According to PBE0-D3(BJ)//ωB97X-D3(BJ), the dipolar dissociation (DD) channel e⁻ + NFCl → Cl⁻ + [NF]⁺ + e⁻ (gas phase) (remark: not checked against measurements) has a thermochemical onset at 0 K of 10.94 eV.

At the B2GP-PLYP-D3(BJ)//ωB97X-D3(BJ) level, the gas-phase ion-pair formation e⁻ + GaH3(PMe3) → GaH3⁻ + PMe3⁺ + e⁻ (remark: not checked against measurements) shows a thermochemical onset at 0 K of 8.53 eV.

According to RPBE, beryllium on the molybdenum site (Be_Mo) in α-MoSi2 (space group I4/mmm) (remark: not checked against measurements) has a lowest eigenvalue of the elastic dipole tensor (positive for lattice expansion) of -4.8 eV, a second-largest principal component of the elastic dipole tensor (positive if the defect expands the lattice) of 0.6 eV and a P1 (elastic dipole principal values ordered P1 ≥ P2 ≥ P3, positive for dilatation of the crystal) of 0.6 eV.

At the HSE06 level, an O vacancy near the interface of SiO2 on 4H-SiC(11-20) (2.2 Å into the amorphous SiO2 from interface 2, at a site bonded to 2 Si) (remark: one site in one model; a metastable level; not converged with the cell's size; this method missed its lab check) shows a vertical +2-to-+1 level measured from the valence band maximum of 4H-SiC of 2.60 eV, a lattice relaxation energy following the vertical +2 → +1 transition of 1.88 eV, a vertical +1-to-+2 level measured from the valence band maximum of 4H-SiC of 0.05 eV, a lattice relaxation energy following the vertical +1 → +2 transition of 0.67 eV and a 1D configuration coordinate offset ΔQ, charge states +2/+1 of 2.8 amu^½ Å.

According to r²SCAN+rVV10, a 4-atom Ta cluster on hydroxylated α-Al2O3(0001), with 15.3 bridging OH per nm² (lowest heaped or upright form) has a smallest Ta-Ta separation within the cluster of 2.51 Å, a shortest interatomic distance to O in the surface of 2.25 Å, a sum of the Bader charges of the cluster atoms of 0.22 e, a cluster-projected net spin moment, Hirshfeld scheme of 0.1 μB and a binding energy of the cluster to the surface, relative to the free cluster in the same frozen geometry (positive if bound) of 2.66 eV.

According to r²SCAN, nitrogen on the oxygen site (N_O) in cassiterite (SnO2) (defect charge of -1) has a 3-atom average of the Sn net atomic charge (Bader) at 2.0 Å from the defect center of 2.49 e, a Bader atomic charge at a single O site (distance to defect centre: 2.7 Å) of -1.30 e, a 8-atom average of the O net atomic charge (Bader) at 3.0 Å from the defect center of -1.29 e, a 2-atom average of the O net atomic charge (Bader) at 3.2 Å from the defect center of -1.29 e and a Bader atomic charge at a single O site (distance to defect centre: 3.4 Å) of -1.29 e.

According to transition-state theory on rev-vdW-DF2//r²SCAN+rVV10, the reaction Mo(NMe2)4 → C8H23MoN4* + H* (by C-H scission; Mo(NMe2)4 = tetrakis(dimethylamido)molybdenum) at a full inhibitor layer of butanethiol (bound by BuSH → C4H9* + S* + ½ H2; 2.7 per nm²) on clean W(110) surface (1.48 nm² supercell, gas pressure 10 Pa) (remark: not checked against measurements; with estimated vibrations) has an Arrhenius activation energy at 250 °C, relative to the adsorbed state of 1.20 eV, a log10 k_fwd (k_fwd in s⁻¹, adsorbed reactant) at 250 °C of -2.9, a log10(k_rev/s⁻¹) at 250 °C of 4.8 and a log10 of the reactive uptake coefficient at 250 °C of -14.1.

At the B3LYP-D4/C-PCM level, the aqueous cleavage of the Ti-N bond of Ti(NH2)3-NHTi(NH2)3 (a cluster model of a nitrogen-rich nitride of Ti) by H3PO4 (3 additional explicit H₂O, etchant at 1 mol L⁻¹, path starting with binding of the new group at the metal center) (remark: this method missed its lab check; rough, as its top isn't a saddle; the metal has fewer neighbors than in many solids, so may react far more easily than its film; the metal may hold too few waters; ωB97M-V's barriers on metals are below measured ones; forms with a further bridge, which can be much lower, were left out) shows a Gibbs free energy at 25 °C of the upper point relative to the lower point (points taken from the ωB97M-V barrier) of 38.4 kJ/mol.